Relaxed structures from a DFT study of the etch step NF3(g) → F (on 2 Zr) + NF2 (near the surface, with no covalent bond to it) (NF3 breaking its N-F bond) on bare monoclinic ZrO2(001)

They can include metastable forms and reference structures, such as a clean host or a free molecule. Learned potentials proposed many of the starting structures, and made any amorphous part.

A slab (F3NO64Zr32), relaxed in r2SCAN+rVV10 with the first 24 atoms held:
100
Lattice="10.2553 0 0 0 10.4642 0 0 0 25" pbc="T T F"
O 4.068 3.734 6
O 9.196 3.734 6
O 4.068 8.966 6
O 9.196 8.966 6
O 1.314 1.067 6.239
O 6.441 1.067 6.239
O 1.314 6.299 6.239
O 6.441 6.299 6.239
Zr 2.827 5.001 6.896
Zr 7.954 5.001 6.896
Zr 2.827 10.233 6.896
Zr 7.954 10.233 6.896
Zr 0.121 2.426 7.085
Zr 5.249 2.426 7.085
Zr 0.121 7.658 7.085
Zr 5.249 7.658 7.085
O 1.55 3.726 7.686
O 6.678 3.726 7.686
O 1.55 8.959 7.686
O 6.678 8.959 7.686
O 3.697 1.302 7.989
O 8.825 1.302 7.989
O 3.697 6.534 7.989
O 8.825 6.534 7.989
O 3.952 3.989 8.613
O 9.08 3.99 8.613
O 3.952 9.223 8.615
O 9.082 9.223 8.61
O 0.93 1.585 8.969
O 6.056 1.586 8.971
O 0.931 6.816 8.968
O 6.058 6.816 8.97
Zr 2.488 2.841 9.507
Zr 7.616 2.842 9.505
Zr 2.488 8.074 9.506
Zr 7.618 8.074 9.503
Zr 4.809 0.238 9.812
Zr 9.938 0.237 9.809
Zr 4.811 5.468 9.81
Zr 9.938 5.471 9.81
O 1.231 4.187 10.338
O 6.358 4.185 10.34
O 1.234 9.423 10.336
O 6.363 9.425 10.331
O 3.268 1.331 10.737
O 8.398 1.333 10.734
O 3.272 6.564 10.733
O 8.4 6.566 10.732
O 8.739 3.902 11.248
O 8.747 9.136 11.241
O 3.612 3.897 11.251
O 3.615 9.134 11.253
O 0.525 1.049 11.646
O 0.529 6.284 11.639
O 5.65 6.272 11.646
O 5.649 1.044 11.652
Zr 2.078 5.001 12.17
Zr 7.202 4.994 12.173
Zr 2.08 10.236 12.171
Zr 7.208 10.23 12.165
Zr 4.391 2.39 12.488
Zr 9.52 2.395 12.479
Zr 4.399 7.625 12.477
Zr 9.525 7.629 12.473
O 5.954 3.644 13.014
O 0.82 3.661 13.009
O 0.843 8.877 13.004
O 5.978 8.862 12.988
O 2.925 1.242 13.38
O 8.052 1.246 13.373
O 2.926 6.487 13.371
O 8.056 6.48 13.366
O 3.187 3.944 13.984
O 8.313 3.933 13.99
O 3.204 9.17 14.009
O 8.34 9.164 13.976
O 0.196 1.522 14.302
O 5.315 1.515 14.321
O 0.202 6.748 14.293
O 5.328 6.747 14.301
Zr 1.627 2.829 14.894
Zr 6.757 2.81 14.899
Zr 1.638 8.042 14.887
Zr 6.784 8.037 14.876
Zr 4.041 0.236 15.12
Zr 9.18 0.241 15.084
Zr 4.056 5.471 15.086
Zr 9.184 5.468 15.082
O 0.437 4.185 15.749
O 5.568 4.176 15.742
O 0.454 9.411 15.732
O 5.632 9.421 15.704
O 7.944 1.51 15.986
O 2.808 1.562 15.98
O 2.815 6.742 15.986
O 7.951 6.735 15.984
N 3.591 9.846 17.621
F 4.026 8.656 18.119
F 4.406 0.294 18.259
F 2.394 10.017 18.25

A slab (F3NO64Zr32), relaxed in r2SCAN+rVV10 with the first 24 atoms held:
100
Lattice="10.2553 0 0 0 10.4642 0 0 0 25" pbc="T T F"
O 4.068 3.734 6
O 9.196 3.734 6
O 4.068 8.966 6
O 9.196 8.966 6
O 1.314 1.067 6.239
O 6.441 1.067 6.239
O 1.314 6.299 6.239
O 6.441 6.299 6.239
Zr 2.827 5.001 6.896
Zr 7.954 5.001 6.896
Zr 2.827 10.233 6.896
Zr 7.954 10.233 6.896
Zr 0.121 2.426 7.085
Zr 5.249 2.426 7.085
Zr 0.121 7.658 7.085
Zr 5.249 7.658 7.085
O 1.55 3.726 7.686
O 6.678 3.726 7.686
O 1.55 8.959 7.686
O 6.678 8.959 7.686
O 3.697 1.302 7.989
O 8.825 1.302 7.989
O 3.697 6.534 7.989
O 8.825 6.534 7.989
O 3.951 3.989 8.613
O 9.08 3.991 8.613
O 3.951 9.222 8.616
O 9.082 9.222 8.612
O 0.931 1.584 8.968
O 6.057 1.584 8.97
O 0.931 6.816 8.968
O 6.059 6.815 8.967
Zr 2.487 2.842 9.506
Zr 7.616 2.842 9.505
Zr 2.486 8.075 9.508
Zr 7.617 8.073 9.504
Zr 4.81 0.238 9.811
Zr 9.939 0.237 9.811
Zr 4.81 5.47 9.807
Zr 9.937 5.471 9.809
O 1.229 4.187 10.339
O 6.356 4.184 10.34
O 1.232 9.421 10.342
O 6.361 9.422 10.334
O 3.271 1.333 10.735
O 8.401 1.334 10.733
O 3.273 6.565 10.733
O 8.401 6.566 10.732
O 8.738 3.903 11.247
O 8.746 9.136 11.246
O 3.611 3.9 11.251
O 3.614 9.135 11.257
O 5.651 1.044 11.649
O 0.529 1.052 11.644
O 0.53 6.286 11.64
O 5.654 6.279 11.638
Zr 2.075 5.001 12.172
Zr 7.202 4.998 12.171
Zr 2.082 10.238 12.178
Zr 7.204 10.226 12.169
Zr 4.393 2.393 12.48
Zr 9.518 2.393 12.475
Zr 4.399 7.623 12.477
Zr 9.53 7.632 12.477
O 5.954 3.649 13.013
O 0.817 3.66 13.01
O 0.839 8.886 13.014
O 5.971 8.863 12.996
O 8.05 1.246 13.37
O 2.932 1.252 13.376
O 2.928 6.484 13.372
O 8.062 6.481 13.366
O 3.184 3.938 13.99
O 8.316 3.934 13.988
O 3.198 9.181 14.016
O 8.329 9.162 13.983
O 0.19 1.516 14.295
O 5.327 1.51 14.312
O 5.338 6.722 14.287
O 0.209 6.75 14.298
Zr 1.625 2.815 14.89
Zr 6.763 2.816 14.893
Zr 6.781 8.017 14.877
Zr 1.639 8.053 14.9
Zr 4.064 0.246 15.124
Zr 9.177 0.236 15.085
Zr 4.051 5.469 15.087
Zr 9.195 5.463 15.08
O 0.439 4.173 15.749
O 5.561 4.161 15.746
O 0.434 9.407 15.742
O 5.589 9.36 15.714
O 2.765 1.508 15.976
O 7.93 1.504 15.985
O 2.816 6.74 15.985
O 7.951 6.715 15.985
N 4.874 0.768 17.682
F 6.067 0.41 18.228
F 4.605 1.953 18.305
F 3.989 10.358 18.296

A slab (F3NO64Zr32), relaxed in r2SCAN+rVV10 with the first 24 atoms held:
100
Lattice="10.2553 0 0 0 10.4642 0 0 0 25" pbc="T T F"
O 4.068 3.734 6
O 9.196 3.734 6
O 4.068 8.966 6
O 9.196 8.966 6
O 1.314 1.067 6.239
O 6.441 1.067 6.239
O 1.314 6.299 6.239
O 6.441 6.299 6.239
Zr 2.827 5.001 6.896
Zr 7.954 5.001 6.896
Zr 2.827 10.233 6.896
Zr 7.954 10.233 6.896
Zr 0.121 2.426 7.085
Zr 5.249 2.426 7.085
Zr 0.121 7.658 7.085
Zr 5.249 7.658 7.085
O 1.55 3.726 7.686
O 6.678 3.726 7.686
O 1.55 8.959 7.686
O 6.678 8.959 7.686
O 3.697 1.302 7.989
O 8.825 1.302 7.989
O 3.697 6.534 7.989
O 8.825 6.534 7.989
O 3.953 3.989 8.612
O 9.08 3.991 8.612
O 3.952 9.223 8.614
O 9.082 9.222 8.611
O 0.931 1.583 8.97
O 6.057 1.585 8.97
O 0.93 6.815 8.967
O 6.058 6.816 8.97
Zr 2.489 2.841 9.506
Zr 7.617 2.841 9.504
Zr 2.489 8.072 9.505
Zr 7.618 8.073 9.504
Zr 4.809 0.238 9.811
Zr 9.939 0.235 9.811
Zr 4.812 5.467 9.81
Zr 9.936 5.471 9.81
O 1.23 4.187 10.338
O 6.36 4.185 10.339
O 1.23 9.415 10.342
O 6.362 9.423 10.333
O 3.269 1.33 10.737
O 8.4 1.332 10.733
O 3.272 6.562 10.73
O 8.398 6.565 10.732
O 3.613 3.896 11.246
O 8.74 3.9 11.246
O 3.614 9.131 11.249
O 8.747 9.135 11.245
O 0.526 1.047 11.648
O 5.651 1.045 11.649
O 0.528 6.286 11.642
O 5.65 6.272 11.648
Zr 2.079 5.002 12.165
Zr 7.203 4.993 12.172
Zr 2.078 10.227 12.173
Zr 7.206 10.23 12.165
Zr 4.389 2.388 12.485
Zr 9.522 2.396 12.476
Zr 4.398 7.626 12.477
Zr 9.53 7.632 12.481
O 5.951 3.646 13.012
O 0.817 3.666 13.009
O 0.839 8.881 13.023
O 5.971 8.868 12.993
O 2.926 1.234 13.38
O 8.052 1.25 13.37
O 2.928 6.484 13.367
O 8.062 6.478 13.367
O 3.187 3.932 13.971
O 8.313 3.934 13.986
O 3.202 9.163 13.999
O 8.329 9.166 13.975
O 0.2 1.52 14.301
O 5.316 1.511 14.315
O 0.206 6.756 14.308
O 5.325 6.755 14.307
Zr 1.616 2.84 14.893
Zr 6.767 2.797 14.891
Zr 1.656 8.036 14.907
Zr 6.767 8.053 14.884
Zr 4.025 0.248 15.114
Zr 9.184 0.233 15.078
Zr 4.066 5.446 15.073
Zr 9.173 5.479 15.08
O 0.416 4.183 15.75
O 5.58 4.159 15.741
O 0.437 9.399 15.743
O 5.609 9.435 15.713
O 7.949 1.497 15.986
O 2.813 1.584 15.981
O 2.785 6.653 15.979
O 7.94 6.747 15.985
F 3.141 9.285 16.987
N 2.143 9.219 18.107
F 1.834 0.047 18.269
F 2.989 8.98 19.139
